{"compound": "cubic Mg3ZnS4", "space_group": "P-43m, cubic", "method": "r²SCAN", "hydrogenic donor ionization energy ED [meV]": 87.9, "effective Bohr radius of a hydrogenic donor [Å]": 12.0, "static dielectric constant for point-charge screening": 6.8}
{"compound": "orthorhombic Ba2YGaTe5", "space_group": "Cmc2_1, orthorhombic", "method": "r2SCAN+rVV10", "hydrogenic donor ionization energy ED [meV]": 19.2, "effective Bohr radius of a hydrogenic donor [Å]": 26.2, "static dielectric constant for point-charge screening": 14.0}
{"compound": "orthorhombic Ca2InPN4", "space_group": "Pmn2_1, orthorhombic", "method": "r²SCAN", "hydrogenic donor ionization energy ED [meV]": 38.8, "effective Bohr radius of a hydrogenic donor [Å]": 16.6, "static dielectric constant for point-charge screening": 11.1}
{"compound": "monoclinic AgCd2GaSe2S2", "space_group": "Cm, monoclinic", "method": "r2SCAN+rVV10", "hydrogenic donor ionization energy ED [meV]": 17.6, "effective Bohr radius of a hydrogenic donor [Å]": 37.7, "static dielectric constant for point-charge screening": 10.8}
{"compound": "half-Heusler LiMgSb", "method": "r²SCAN", "hydrogenic donor ionization energy ED [meV]": 29.8, "effective Bohr radius of a hydrogenic donor [Å]": 19.2, "static dielectric constant for point-charge screening": 12.4}
{"compound": "tetragonal AgZn2InS4", "space_group": "I-4, tetragonal", "method": "r²SCAN", "hydrogenic donor ionization energy ED [meV]": 30.1, "effective Bohr radius of a hydrogenic donor [Å]": 26.0, "static dielectric constant for point-charge screening": 9.2}
{"compound": "tetragonal silver indium disulfide", "method": "r²SCAN", "hydrogenic donor ionization energy ED [meV]": 20.6, "effective Bohr radius of a hydrogenic donor [Å]": 36.0, "static dielectric constant for point-charge screening": 9.7}
{"compound": "cubic scandium(III) nitride", "method": "r²SCAN", "hydrogenic donor ionization energy ED [meV]": 1.8, "effective Bohr radius of a hydrogenic donor [Å]": 76.3, "static dielectric constant for point-charge screening": 50.0}